{"compound": "a-InGaO (In:Ga = 1:1)", "system": "O atom (bonded to 1 In and 2 Ga; 2.90 Å from the defect) at an O vacancy (charge 0; the missing O was bonded to 1 In and 2 Ga; nearest metals Ga at 1.4 Å, Ga at 1.6 Å, In at 2.6 Å, In at 3.8 Å and In at 3.9 Å)", "method": "r²SCAN", "remark": "such values missed their lab check; a learned potential made the glass", "quadrupole coupling C_Q of ¹⁷O [MHz]": 4.73, "field-gradient asymmetry η": 0.55}
{"compound": "a-InZnO (In:Zn = 5:1)", "system": "O atom (bonded to 3 In at 2.04 to 2.14 Å), quenched, defect-free, sample ID 1", "method": "r2SCAN with semicore states", "remark": "such values missed their lab check; a learned potential made the glass", "quadrupole coupling C_Q of ¹⁷O [MHz]": 4.70}